HSE06 on r²SCAN geometries gives a Zn atom (neighbours O at 1.86, 1.87, 2.11 and 2.42 Å; nearest metal Ga at 2.81 Å; 2.44 Å from the defect) at an O vacancy (charge +2; the missing O was bonded to 2 Ga and 1 Zn; nearest metals Ga at 1.8 Å, Zn at 2.4 Å, Ga at 2.5 Å, Ga at 3.2 Å and Ga at 3.5 Å) in gallium zinc oxide (amorphous, 5 Ga per 1 Zn) (remark: such values missed their lab check; a learned potential made the glass) a ⁶⁷Zn NQCC (C_Q) of -48.1 MHz and an asymmetry parameter of the nuclear quadrupole interaction of 0.79. r²SCAN+rVV10 gives a vacuum-separated ZrO2 (110) slab containing 8 cation planes and constructed from the non-centrosymmetric orthorhombic structure (space group Pca2_1) (bulk P along [001], 3 surface oxygen per face per 37 Å² cell replaced, each by 2 fluorine atoms) (remark: not checked against measurements; it may have no barrier to the lower form; only metastable) a vertical distance from cation layer 1 to cation layer 2, counted from the surface and averaged over the upper and lower faces of 1.688 Å, a vertical distance from cation layer 2 to cation layer 3, counted from the surface and averaged over the upper and lower faces of 2.104 Å, a vertical distance from cation layer 3 to cation layer 4, counted from the surface and averaged over the upper and lower faces of 1.609 Å and a vertical distance from cation layer 4 to cation layer 5, counted from the surface and averaged over the upper and lower faces of 2.036 Å. ωB97X-D3(BJ) gives the product complex of the gas-phase ligand exchange Ni(Me-amd)2 + AlH3 → NiH(Me-amd) + AlH2(Me-amd) (singlet; Me-amd: N,N'-dimethylacetamidinate) (remark: spin-contaminated) a r(Ni–N) of the scissile bond of 1.88 Å, a Ni-N Mayer bond order (bond broken by the reaction) of 0.59, a r(Al–H) of the scissile bond of 3.92 Å, an Al-H Mayer bond order (bond broken by the reaction) of 0.00, a Ni-H bond distance (bond that forms during the reaction) of 1.46 Å and a Mayer bond order (MBO) of the Ni–H bond created during the reaction of 1.00. r²SCAN gives C on Si's site with added H near the interface of nitrided SiO2 on the polar faces of 4H-SiC (Si-face 4H-SiC(0001)/nitrided SiO2 interface 1, 3.2 Å on the 4H-SiC side) (remark: one site in one model; the passivant doesn't stay bonded at the defect; not checked against measurements) a passivation reaction energy referenced to H2 molecules, with the Fermi level at midgap of 4H-SiC (negative = exothermic) of -0.58 eV. HISS gives an O vacancy near the interface of SiO2 on GaN(1-100) (1.5 Å into the amorphous SiO2 from interface 1, at a site bonded to 2 Si) (remark: one site in one model; a metastable level in HSE06; a nearby site is lower; a lower state of another sort isn't counted; the same calculation in HSE06 missed its lab check) a Fermi level position above the GaN VBM where the stable charge state changes between +1 and 0 of 1.37 eV. r²SCAN predicts that antipolar orthorhombic (Pbca) HfO2 with Ce on 12.5% of the cation sites (clamped to the polar phase's (001) plane at +2% biaxial strain, in its own lowest orientation, one quasi-random Hf28Ce4O64 cell) (remark: not checked against measurements) has a total energy relative to the ferroelectric orthorhombic (Pca2_1) film of -8.2 meV per formula unit. r²SCAN on HSE06 geometries gives the complex formed by a fluorine interstitial and vanadium substituting for silicon in 4H-carborundum (space group P6_3mc, No. 186) (4H polytype, charge +1, spin 1/2, on the quasi-cubic site of Si, about C1 symmetry, nucleus: Si with 4 C at 1.82 to 1.97 Å and 1 V at 2.57 Å, 2.57 Å from the atom with the most spin) (remark: the isotropic part lacks core polarization) a Si-29 contact hyperfine constant of -14.6 MHz and a ²⁹Si dipolar hyperfine coupling T (A∥ = a_iso + 2T) of -0.84 MHz. LC-ωPBE-D3(BJ)/SMD//B3LYP-D4 predicts that the aqueous cleavage of the Ge-Ge bond of GeH2-Ge on an edge of a ten-atom cage cut from germanium and capped with H, as on a (100) face (a cluster model of germanium) by HF (3 extra explicit H2O, [etchant] = 1 M, direct route, no adduct) (remark: this method missed its lab check; the change with temperature is unreliable; ωB97M-V's barriers for Ge and SiGe are far above those from measured etch rates) has a log10 of the per-bond transition state theory rate in s⁻¹ at 80 °C in 1 M etchant of -14.7. r²SCAN+rVV10 gives the ligand transfer O* + COCl2 → O-COCl* + Cl*, which hands Cl to a top Al atom (originally bonded to 3 O) on clean amorphous Al2O3 surface (1.11 nm² supercell) (remark: one patch of a glass that a learned potential made; the ligand ends on another atom) a Cl-Al distance after reaction between the atoms meant to be bonded of 3.67 Å and a d_C-O (new bond, product) of 1.30 Å. r²SCAN+rVV10 predicts that the band of the torsion of OH bonded to Si (mixed with the motion of the slab's own bonds; the lower in wavenumber of 2 such; one mode per cell) at the reacting site after the step O-H* + SiMe3(NC4H8) → O-SiMe2(NC4H8)* + CH4 on amorphous SiO2 with 4.1 OH per nm² (1.5 nm² cell) (remark: one small patch, and a learned potential made the glass; the product may have lower forms; less sure, as it couples to atoms that were held) has a share of the assigned vibration in the band of 49 %. harmonic transition-state theory on RPBE//rev-vdW-DF2 gives HCHO(ads) → CH2(ads) + O(ads) on Ti5Si3(0001) with mixed Si/Ti termination (remark: the program warned about an electronic state; an adsorbed atom has sunk below the surface) a log10 k_b (s⁻¹ per site, unit coverages) at 300 °C of -12.6. r²SCAN predicts that interstitial O atom in the vicinity of the a-HfO2/a-InGa3Zn2O8 interface (0.2 Å into the amorphous InGa3Zn2O8 from interface 1, bonded to 1 Hf + 1 O + 1 Zn at charge 0, bonded to 1 Hf + 1 In + 1 Zn at charge -2, Fermi level at the VBM of amorphous InGa3Zn2O8, against O2 molecules) (remark: one site in one model; not converged with the cell's size; not checked against measurements) has an E^f (q = 0) of 0.85 eV. binary-encounter-Bethe (BEB) theory on Hartree-Fock orbitals with an ωB97M-V threshold predicts that gaseous AlMe2(OH) (name: hydroxodimethylaluminium) (remark: this method missed its lab check) has a total electron-impact ionization cross section at the peak of 10.5 Å². r²SCAN predicts that rutile GeO2 (P42/mnm) with a 2.08% Sn fraction on the Ge sublattice (7.5×10²⁰ cm⁻³) (without spin-orbit coupling, periodic arrangement of neutral dopant atoms, undoped bulk r2SCAN cell dimensions) (remark: not checked against measurements) has an impurity scattering potential for electrons (rms matrix element times cell volume) at q = 0.62 Å⁻¹ and 1.07 eV from the conduction band edge of 9 eV Å³. PBEsol ΔSCF on r²SCAN+rVV10 geometries predicts that an N atom (in C9H24N3Zr; bonded to 2 C and Zr; accepting an H bond from O; one of 3 alike) of the adsorbed product of the step O-H* + Zr(NEtMe)4 → O-Zr(NEtMe)3* + HNEtMe on hydroxylated hexagonal La2O3(0001), with 10.0 OH per nm² (coverage 0.83 per nm²) (remark: not checked against measurements; one of several forms of this termination; the surface is metastable, as it has a lower form; the product may have lower forms; a little less sure, as it converged slowly) has a ΔBE(N 1s) vs. N bonded to 2 C and Zr in Zr(NEtMe)4(g) of -1.54 eV. r²SCAN predicts that nickel substituting for hafnium (NiHf) in hafnon (hafnium(IV) silicate) (total magnetic moment 2 μB for q = -2 and 1 μB for q = -3) (remark: from an extrapolated curve; such values missed their lab check) has a lattice relaxation energy in charge state -3, starting from the relaxed structure of charge state -2 of 0.88 eV and a Huang–Rhys factor in charge state -3, starting from the geometry of charge state -2 of 29. LC-ωPBE-D3(BJ)/SMD//B3LYP-D4 gives the Si–C scission in SiF3–CH=CH2 by aqueous HF2⁻ (low-k film cluster model, as made or after plasma exposure) (microsolvated by 3 extra waters, 1 mol/L etchant, associative route) (remark: this method missed its lab check) a ΔG_RC relative to isolated reactants (T = 25 °C) of 29.1 kJ mol⁻¹, a ΔG(INT1, adduct) at 25 °C relative to separated reactants of -1.8 kJ mol⁻¹, a free energy of the second transition state (Si–F bond formation and hydrogen transfer) with respect to the isolated reactants at 25 °C of 29.3 kJ mol⁻¹, a Gibbs free energy of the second intermediate (adduct) relative to the separated reactants at 25 °C of 19.2 kJ mol⁻¹, a Gibbs free energy of TS3 relative to separated reactants, Si-C cleavage with H transfer, at 25 °C of 85.1 kJ mol⁻¹ and a Gibbs energy ΔG of the post-reactive complex relative to the reactants at infinite separation (25 °C) of -122.8 kJ mol⁻¹. r²SCAN with a full core hole predicts that an O atom (neighbours Zn at 1.96 Å (which has 4 O), In at 2.13 Å (6 O), In at 2.13 Å (6 O), In at 2.18 Å (6 O)) in amorphous multicomponent oxide with In, Ga and Zn cations in a mole ratio of 3:1:1 (non-defective cell, melt-quench realization 6, spectrum broadened by 1 eV, photon energies calibrated using the experimental ZnO peak) (remark: not checked against measurements; a learned potential made the glass) has an O K-edge absorption cross section at the 1st of 2 peaks of 0.92 Mb and a cross section at the 2nd of 2 maxima in the O K-edge NEXAFS of 1.02 Mb. r²SCAN+rVV10 gives a vacuum-separated HfO2 (111) slab containing 6 cation planes and constructed from the non-centrosymmetric orthorhombic structure (space group Pca2_1) (polar axis c, with 1 × (OH⁻ added on the positive face and H⁺ added on the negative face), doped with 1 Ti for Hf per 45 Å² cell, dopants in the middle layers) (remark: not checked against measurements; sensitive to the arrangement of H; the k-mesh can miss a band edge) an ionization potential E_vac − E_VBM at the positively polarized surface of 6.52 eV, an ionization energy of the negative polar surface of 6.02 eV, a P+ surface electron affinity of 3.62 eV, an electron affinity (EA) on the face with negative polarisation charge of 3.12 eV and a calculated band gap (counting any surface states) of 2.90 eV. TASK on r²SCAN geometries predicts that ZnTe (F-43m) with Cu on 3.12% of the Zn sites (5.6×10²⁰ cm⁻³) (periodic array of neutral dopants, at the undoped r2SCAN+rVV10 lattice, no spin-orbit coupling) (remark: not checked against measurements) has a VBM position above E_F of 0.128 eV and an energy difference between the conduction band edge and the Fermi level (E_c − E_F) of 2.637 eV. a collision-limit estimate on ωB97M-V//PBE0-D3(BJ) gives the gas-phase reaction MgCp(SiH3) → MgCp + SiH3 (remark: not checked against measurements) a log10 of an upper bound on the high-pressure rate constant in s⁻¹ at 200 °C of -12.0, a log10 of an upper bound on the high-pressure rate constant in s⁻¹ at 300 °C of -6.8 and a log10 of an upper bound on the high-pressure rate constant in s⁻¹ at 400 °C of -3.2. DD-r²SCAN gives Te on As's site next to a vacancy of As in zinc-blende GaAs (space group F-43m) (net spin 1 μB at charge +1 and 0 μB at charge 0) (remark: one charge is never the lowest (negative U)) a donor level (+1/0) above E_v of 0.41 eV and a donor level (+1/0) below E_c of 0.94 eV. LAK ΔSCF on r²SCAN geometries gives a Ga atom (neighbours O at 1.82, 1.85 and 1.87 Å; H at 1.65 Å; nearest metal Ga at 3.00 Å; 1.65 Å from the defect) at an O vacancy holding two H (charge +2; as one H on metal and a hydroxyl; the missing O was bonded to 1 Ga and 2 Zn; nearest metals Ga at 1.9 Å, Zn at 2.0 Å, Zn at 2.5 Å, Ga at 3.3 Å and Zn at 3.4 Å) in amorphous In-Ga-Zn oxide (In:Ga:Zn = 1:1:2) (remark: not checked against measurements; a learned potential made the glass; without the cell's charged background, about 0.2 eV higher per unit of positive charge) a Ga 2p binding energy relative to the average for gallium in the defect-free film of 0.32 eV. r²SCAN+rVV10 predicts that a free-standing (010) film of 6 cation layers cut from polar orthorhombic (Pca21) ZrO2 (polar axis c, 2×1 cell, bare, doped with 1 Al for Zr and 1 interstitial H per 54 Å² cell, dopants in the outermost cation layer) (remark: not checked against measurements; the k-mesh can miss a band edge) has a dopant-side surface ionization potential of 7.09 eV, an ionisation energy of the far face of 7.99 eV, an electron affinity E_ea of the film face nearer the dopant atoms of 3.05 eV, an electron affinity E_ea of the film face away from the dopants of 3.95 eV and a calculated band gap (counting any surface states) of 4.04 eV.